Simulation summary

Compound & Symmetry & System & Theory & a [Å] & Unit cell dimension b [Å] & Cell length c [Å] & avg. dopant–NN distance (3 neighbors) [Å] & Volumetric strain based on volume per atom [%] \\
\hline
VMo3Se7Te & #8 & I_Se defect (site 3 of 5), 1 in 28 & r2SCAN+D3(BJ) & 11.62 & 6.710 & 6.756 & 2.718 & 1.275 \\